{"formula": "BeCdHgS3", "sg": "P3m1", "case": "(11-20) surface, 3.9 Å film", "xc": "DFT (LDA)", "ionisation energy [eV]": 6.36}
{"formula": "Ti4Nb4Zn", "sg": "I4/mmm", "case": "(100) surface, 14.0 Å film", "xc": "hybrid DFT (HSE06)", "DOS within ~0.2 eV of E_F [states/eV per atom]": 0.917}
{"formula": "Pd6AgBi", "sg": "P4/mmm", "case": "neutral Ag-on-Bi antisite, 32-atom cell, from the pure elements", "xc": "DFT (r2SCAN)", "ΔE_f [eV]": 1.14}
{"formula": "Ca2MnBr6", "case": "Br-site Se (Se_Br) (next to 2 Ca and 1 Mn) in a sheet, 1 in 18", "xc": "DFT (LDA)", "CBM depth below vacuum [eV]": 6.11}
{"formula": "Cr3Si-type Nb3Rh", "case": "Rh-site Au (Au_Rh), 6.25% Au", "xc": "DFT (r2SCAN)", "DOS within ~0.4 eV of E_F [states/eV per atom]": 0.844}
{"formula": "Cs3MnI5", "sg": "I4/mcm", "case": "neutral I vacancy (next to 1 Mn), 36-atom cell", "xc": "DD-RSH-CAM", "calculated widest band gap in the vicinity of the Fermi level [eV]": 3.817, "total spin moment per cell [μ_B]": 19, "max. atomic spin moment m_s [μ_B]": 4.732}
{"formula": "Ga4NbVP2O16", "sg": "I-4", "xc": "DFT (r2SCAN)", "mixing energy relative to Ga2VPO8 and Ga2NbPO8 in the P-4 structure [meV per atom]": -0.116}
{"formula": "Cr4GeSe8", "sg": "F-43m", "case": "neutral Se self-interstitial (Se_i), 26-atom cell", "xc": "DFT (r2SCAN)", "maximum host-atom displacement [angstrom]": 1.184}
{"formula": "Fe6PdNi5", "sg": "Cmmm", "xc": "DFT (r2SCAN)", "length of lattice vector a [angstrom]": 3.574, "unit-cell edge length b [angstrom]": 10.82, "c-axis length [angstrom]": 7.192}
{"formula": "ordered In0.5Ga0.5Cl3", "case": "atomically thin sheet", "xc": "DFT (LDA)", "CBM depth below vacuum [eV]": 4.12}
{"formula": "LiCe2O3H", "sg": "Immm", "case": "(100) surface, 3.4 Å film", "xc": "PBEsol+SOC", "net spin moment [μB/atom]": 0.28}
{"formula": "Ba2YZrO6", "sg": "C2/m", "case": "neutral missing O atom (V_O) (5-fold site), 30-atom cell, from the pure elements", "xc": "r²SCAN+D3(BJ)", "remark": "doubtful: it includes the strain energy of another functional's geometry", "ΔE_f [eV]": -0.07}
{"formula": "ordered InAs0.25Sb0.75", "sg": "P-1", "xc": "GAM", "DOS within ~0.4 eV of E_F [states/eV per atom]": 0.571}
{"formula": "Ca4Y3ScTe8", "sg": "R-3m", "case": "neutral Sc self-interstitial (Sc_i), 32-atom cell, from the pure elements", "xc": "PET-MAD-S 1.6 (machine-learned potential)", "ΔE_f [eV]": 2.65}
{"formula": "BaAs2P", "sg": "C2/m", "case": "(001) surface, 4.5 Å film", "xc": "HSEsol", "ionisation energy [eV]": 2.65}
{"formula": "TaPd2Au", "sg": "Fmmm", "xc": "DFT (r2SCAN)", "cell volume per atom [Å³/atom]": 15.8}